First-principles data

Sc$_2$Ge$_2$Te$_5$ (P$\bar{3}$m1), neutral point defect Ge$_{\mathrm{i}}$, 36-site supercell, all Δμ = 0 relative to the elemental phases
functional: SevenNet-l3i5 (machine-learned potential)
remark: doubtful: it includes the strain energy of another functional's geometry
E$_f$: 0.41 eV

ZnCd$_5$Te$_6$ (P31m), neutral point defect Zn$_{\mathrm{Cd}}$ (site 2 of 2), 36-site supercell, all Δμ = 0 relative to the elemental phases
functional: PET-OMat-S (machine-learned potential)
E$_f$: 0.09 eV